Calculations on Sr$_{4}$PbTe$_{5}$ [I4/mmm] with DFT-PBEsol yield a lowest zone-center optical phonon frequency (negative if imaginary) of 21.14 cm-1, an ε$_{∞}$ (isotropic average) of 8.957 and a long-wavelength refractive index n$_{∞}$ averaged over polarisation directions of 2.993.

With DFT-PBEsol, we obtain for Ta5Mo2 [R-3m] a lowest zone-center optical phonon frequency (negative if imaginary) of 111.7 cm-1.

With DFT-PBEsol, we obtain for CuAsS [P$\bar{3}$m1] (-0.8% biaxial strain in the (10-10) plane) a lowest zone-center optical phonon frequency (negative if imaginary) of 50.78 cm-1.

With DFT-PBEsol, we obtain for anatase (titanium(IV) oxide) (+1.6% uniaxial strain along [001], other dimensions held) a lowest zone-center optical phonon frequency (negative if imaginary) of 128.7 cm-1.

With DFT-PBEsol, we obtain for Cu$_{4}$Si [I4/m] a lowest zone-center optical phonon frequency (negative if imaginary) of 132.2 cm-1.

With DFT-PBEsol, we obtain for Ba$_{2}$ZrSnO$_{6}$ [Fm$\bar{3}$m] a lowest zone-center optical phonon frequency (negative if imaginary) of 35.03 cm-1.

Calculations on Be$_{2}$Zn$_{3}$S$_{5}$ [R3m] with PET-MAD-S 1.6 (machine-learned potential) yield a lowest zone-center optical phonon frequency (negative if imaginary) of 57.46 cm-1, an average lattice thermal conductivity at 300 K of 22.79 W/(m K), a κ$_{ph}$(300 K) perpendicular to the c axis of 26.05 W/(m K), a κ$_{L}$ along the c axis at 300 K of 16.28 W/(m K) and an isotropic average of the lattice thermal conductivity tensor at 300 K in the absence of isotopic disorder of 24.19 W/(m K).

With DFT-HSE06, we obtain for Ru2Cu3 [I4/mmm] a lowest zone-center optical phonon frequency (negative if imaginary) of 80.82 cm-1.

Calculations on ordered Sn$_{0.2}$Ge$_{0.1}$Si$_{0.7}$ [R3m] with MACE-MPA-0 (machine-learned potential) yield a lowest zone-center optical phonon frequency (negative if imaginary) of 46.66 cm-1.

Calculations on GdSH [P63/mmc] with DFT-PBEsol yield a lowest zone-center optical phonon frequency (negative if imaginary) of 98.05 cm-1.

Calculations on GaAl2N3 [I-4m2] (+1.6% uniaxial strain along [100]) with DFT-PBEsol yield a lowest zone-center optical phonon frequency (negative if imaginary) of 212.3 cm-1, an average lattice thermal conductivity at 300 K of 111.2 W/(m K), a κ$_{ph}$(300 K) perpendicular to the c axis of 130.8 W/(m K) and an isotropic average of the lattice thermal conductivity tensor at 300 K in the absence of isotopic disorder of 116.0 W/(m K).

With MACE-MPA-0 (machine-learned potential), we obtain for V$_{2}$B$_{3}$ [Cmcm] (-1% biaxial strain in the (001) plane) a lowest zone-center optical phonon frequency (negative if imaginary) of 178.3 cm-1.

With DFT-r2SCAN, we obtain for VPd$_{2}$Pt [P4/mmm] a lowest zone-center optical phonon frequency (negative if imaginary) of 122.1 cm-1.

Calculations on ordered Ba$_{1.5}$Sr$_{0.5}$HfS$_{4}$ [C2] with DFT-r2SCAN yield a lowest zone-center optical phonon frequency (negative if imaginary) of 49.57 cm-1, an ε$_{∞}$ (isotropic average) of 4.378 and a long-wavelength refractive index n$_{∞}$ averaged over polarisation directions of 2.092.

With HSEsol, we obtain for Hf$_{2}$MoFe [Fm$\bar{3}$m] a lowest zone-center optical phonon frequency (negative if imaginary) of 150.9 cm-1.

Calculations on Sr$_{2}$PtPd$_{3}$ [R$\bar{3}$m] (+0.8% biaxial strain in the (10-10) plane) with PET-MAD-S 1.6 (machine-learned potential) yield a lowest zone-center optical phonon frequency (negative if imaginary) of 78.91 cm-1.

With GFN1-xTB (tight binding), we obtain for Ti2S [P63/mmc] a lowest zone-center optical phonon frequency (negative if imaginary) of 116.0 cm-1.

Calculations on Cs2TlCl3 [Immm] (+0.75% biaxial strain in the (001) plane) with DFT-HSE06 yield a lowest zone-center optical phonon frequency (negative if imaginary) of -49.80 cm-1.

With DFT-r2SCAN, we obtain for ZrV3C4 [Pm-3m] (on the lattice of TaV3C4) a lowest zone-center optical phonon frequency (negative if imaginary) of 193.6 cm-1.

With DFT-PBEsol, we obtain for D022 NbPd$_{3}$ [I4/mmm] (+5.4% shear strain between [110] and [001]) a lowest zone-center optical phonon frequency (negative if imaginary) of 140.9 cm-1.

With DFT-PBEsol, we obtain for Lu$_{3}$AlC$_{2}$F$_{4}$ [Cm] (on the lattice of Lu3ScC2F4) a lowest zone-center optical phonon frequency (negative if imaginary) of -204.8 cm-1, an ε$_{∞}$ (isotropic average) of 5.058 and a long-wavelength refractive index n$_{∞}$ averaged over polarisation directions of 2.249.

With PBEsol+D4, we obtain for ordered Cs$_{0.5}$Rb$_{0.5}$AgS [P4mm] a lowest zone-center optical phonon frequency (negative if imaginary) of 54.33 cm-1.

With MACE-MPA-0 (machine-learned potential), we obtain for Sc3Pt2Al [Immm] (-3% biaxial strain in the (001) plane, other dimensions held) a lowest zone-center optical phonon frequency (negative if imaginary) of 58.69 cm-1.

With DFT-HSE06, we obtain for BaSrCrTaO$_{6}$ [F$\bar{4}$3m] (remark: not the ground state) a lowest zone-center optical phonon frequency (negative if imaginary) of 86.79 cm-1.